compound, symmetry, functional, electron effective mass along [100] [m0], c-axis electron effective mass [m0], electron effective mass along [010] [m0]
Na2SrZnSb2, Pmc2_1, r2SCAN+rVV10, 0.096, 0.11, 0.17